Calculated properties

revPBE run on TiV3Al2C2 [P3m1], (11-20) surface, 4.4 Å film (remark: doubtful: it includes the strain energy of another functional's geometry) finished: γ_surf = 2.61 J m-2
PBE run on CrAs [Pnma], (010) surface, 5.4 Å film finished: γ_surf = 1.35 J m-2
PBEsol run on Na3AsS4 [I-43m], (001) surface, 17.5 Å film finished: γ_surf = 0.30 J m-2
MACE-MPA-0 (machine-learned potential) run on Ba1 Ni2 P2 (101) surface [I4/mmm, No. 139], 3.8 Å film finished: γ_surf = 0.79 J m-2
LAK run on ordered Sc0.5In0.5N (010) surface [Pmmn, No. 59], 9.1 Å film (remark: doubtful: it includes the strain energy of another functional's geometry) finished: γ_surf = 0.94 J m-2
LDA run on TiSi2-type TiGe2 (001) surface, 11.0 Å film (remark: doubtful: it includes the strain energy of another functional's geometry) finished: γ_surf = 1.92 J m-2
LAK run on MgSnN2 [P3m1], (11-20) surface, 5.1 Å film (remark: doubtful: it includes the strain energy of another functional's geometry) finished: γ_surf = 1.53 J m-2
r²SCAN+rVV10 run on C1 Ge3 (10-10) surface [P63mc, No. 186], 6.2 Å film (remark: doubtful: it includes the strain energy of another functional's geometry) finished: γ_surf = 0.96 J m-2
PBE run on Ta3Nb [Cmmm], (010) surface, 9.4 Å film finished: γ_surf = 2.28 J m-2
PBE run on BaSi [Cmcm], (001) surface, 8.2 Å film (remark: doubtful: it includes the strain energy of another functional's geometry) finished: γ_surf = 0.54 J m-2
revPBE run on Cd2 S3 Zn1 (100) surface [C2, No. 5], 18.0 Å film (remark: doubtful: it includes the strain energy of another functional's geometry) finished: γ_surf = 0.36 J m-2
EAM (force field) run on gamma′-WCo3 (111) surface, 4.1 Å film finished: γ_surf = 1.79 J m-2
PBE run on Heusler FeCo2Ge (110) surface, 8.0 Å film (remark: doubtful: it includes the strain energy of another functional's geometry) finished: γ_surf = 1.52 J m-2
PET-OMAD-S (machine-learned potential) run on orthorhombic WP2 (010) surface, 11.1 Å film finished: γ_surf = 1.45 J m-2
PBE run on CoNiAl2 [Pmm2], (110) surface, 6.5 Å film finished: γ_surf = 1.34 J m-2
r²SCAN+rVV10 run on Cr1 Mo1 Si2 (001) surface [P21, No. 4], 4.7 Å film (remark: doubtful: it includes the strain energy of another functional's geometry) finished: γ_surf = 2.48 J m-2
PBEsol run on Ga1 Li2 (010) surface [Cmcm, No. 63], 4.7 Å film finished: γ_surf = 1.14 J m-2
PBE run on Hf2Au [I4/mmm], (110) surface, 6.8 Å film (remark: doubtful: it includes the strain energy of another functional's geometry) finished: γ_surf = 1.92 J m-2
RPBE+D3 run on rock-salt SnAs (001) surface, 11.4 Å film (remark: doubtful: it includes the strain energy of another functional's geometry) finished: γ_surf = 0.54 J m-2
PBEsol run on LiYS2 [R-3m], (11-20) surface, 5.8 Å film finished: γ_surf = 1.10 J m-2
PBE run on InGa2Al3Sb6 [P31m], (10-10) surface, 20.0 Å film finished: γ_surf = 0.42 J m-2
PBEsol run on Al1 Co1 Ru1 (001) surface [Cmcm, No. 63], 4.2 Å film finished: γ_surf = 2.07 J m-2
PBE run on Ge1 Mg2 Se3 (11-20) surface [P-3m1, No. 164], 3.9 Å film finished: γ_surf = 0.24 J m-2
PBEsol run on Co3 Fe1 (110) surface [Pmmm, No. 47], 8.0 Å film finished: γ_surf = 2.52 J m-2
WC run on O1 Rb1 (100) surface [Immm, No. 71], 8.3 Å film (remark: doubtful: it includes the strain energy of another functional's geometry) finished: γ_surf = 0.39 J m-2
LDA run on trigonal BaSi2 [P-3m1], (11-20) surface, 10.1 Å film (remark: doubtful: it includes the strain energy of another functional's geometry) finished: γ_surf = 0.66 J m-2
PET-OMat-S (machine-learned potential) run on Au1 Pd1 Sn2 (10-10) surface [P-3m1, No. 164], 10.8 Å film finished: γ_surf = 0.55 J m-2
PBE run on ordered Hf0.5Ti0.5C (11-20) surface [R-3m, No. 166], 9.4 Å film (remark: doubtful: it includes the strain energy of another functional's geometry) finished: γ_surf = 3.58 J m-2
PBE run on Ge1 Ni1 Pt1 Si1 (010) surface [P21/m, No. 11], 5.3 Å film (remark: doubtful: it includes the strain energy of another functional's geometry) finished: γ_surf = 1.50 J m-2
LAK run on zinc-blende GaN [F-43m], (110) surface, 6.4 Å film (remark: doubtful: it includes the strain energy of another functional's geometry) finished: γ_surf = 1.92 J m-2
PBEsol run on F3 Lu1 (11-20) surface [P-3m1, No. 164], 7.7 Å film finished: γ_surf = 0.46 J m-2
PBE run on Hf1 O2 (100) surface [Pca21, No. 29], 5.3 Å film (remark: doubtful: the cells may differ in a second way, such as a distortion that only some of them made, so their differences needn't come from the stated change) finished: γ_surf = 1.19 J m-2